First-principles data

The (11-20) surface of ScZnInO4 (R3m) (6.9 Å film) was studied in DFT-PBE, where its mean distance to the nearest neighbour equals 1.998 Å, its distance between the film's outermost nuclei equals 5.305 Å and its shortest distance between two atoms equals 1.902 Å.

HfTi<sub>2</sub> (C2/m) was studied in DFT-PBE, where its lattice constant a equals 10.94 Å, its lattice constant b equals 3.061 Å, its lattice constant c equals 7.070 Å, its density equals 7.926 g/cm³, its mean distance to the nearest neighbour equals 2.923 Å and its β of the conventional cell equals 103.8 °.

The (100) surface of Hf2CSi (Imm2) (7.7 Å film) was studied in DFT-PBEsol, where its surface energy equals 2.0 J/m².

Fe<sub>6</sub>Co<sub>2</sub>PtNi<sub>3</sub> (Amm2) was studied in DFT-PBEsol, where its density of states within about 0.4 eV of the Fermi level equals 1.127 states/eV per atom and its largest spin moment on one atom equals 2.569 μB.

A neutral Mg-on-Y antisite (next to 12 Y) in MgY (P-6m2) (24-atom cell) was studied in DFT-r2SCAN, where its mean outward shift of the defect site's first shell of neighbours equals -0.032 Å and its largest shift of a host atom equals 0.079 Å.

Within DFT-PBEsol, a (11-20)-oriented GaAlNAs surface (R3m) (film thickness 7.1 Å) is found to have an ionization potential of 4.9 eV.

Within DFT-PBEsol, ordered AlP<sub>0.75</sub>Sb<sub>0.25</sub> (R3m) is found to have a theoretical gap between filled and empty levels of 0.000 eV.

a (010)-oriented TiRe surface (Cmmm) (film thickness 9.1 Å) was studied in DFT-PBE, where its mean distance to the nearest neighbour equals 2.640 Å, its distance between the film's outermost nuclei equals 7.019 Å and its shortest distance between two atoms equals 2.615 Å.

Ge<sub>2</sub>SiN<sub>4</sub> (I-42d) was studied in PBE+D3(BJ), where its theoretical widest gap near the Fermi level equals 2.450 eV and its theoretical gap between filled and empty levels equals 2.450 eV.

Within PBE+D3(BJ), a Cd substitutional on In in ordered In<sub>0.5</sub>Ga<sub>0.5</sub>Se (P-3m1) (substituted fraction x = 1/8) (remark: doubtful: the moment doesn't fit the electron count, so bands are partly filled on this k-mesh) is found to have a theoretical gap between filled and empty levels of 0.000 eV.

A sheet of VSn2S3Se3 (Cm) (2 layers) was studied in r2SCAN+rVV10, where its net moment equals 0.1 μB per atom.

Within DFT-r2SCAN, a (100)-oriented SrCu<sub>2</sub>O<sub>3</sub> surface (Pmmn) (film thickness 6.0 Å) (remark: doubtful) is found to have a surface energy of 1.0 J/m².